DFT results

| Compound | Case | Theory | Remark | Result |
|---|---|---|---|---|
| clean W(110) surface | MoCl5 adsorbed on a full inhibitor layer of phenylphosphonic acid (bound by PhPO3H2 → PC6H6O3* + ½ H2; 2.0 per nm²), less one molecule per cell,, 1.48 nm² surface unit cell | r²SCAN+rVV10 | - | minimum Cl(molecule)–W(surface) distance 2.42 Å; minimum Mo(molecule)–W(surface) distance 2.65 Å; precursor Mo height relative to the top of the undisturbed layer (highest heavy atom) -2.0 Å; net QTAIM (Bader) charge of the adsorbed species -1.76 e |
| bare W-terminated (0001) surface of WC | HfCl4 adsorbed on a full inhibitor layer of aniline (bound by aniline → C6H6N* + ½ H2; 3.4 per nm²), less one molecule per cell,, 0.88 nm² surface unit cell | r²SCAN+rVV10 | the layer has a lower form | minimum Cl(molecule)–W(surface) distance 2.50 Å; minimum Hf(molecule)–W(surface) distance 2.86 Å; precursor Hf height relative to the top of the undisturbed layer (highest heavy atom) -0.9 Å; net QTAIM (Bader) charge of the adsorbed species -0.75 e |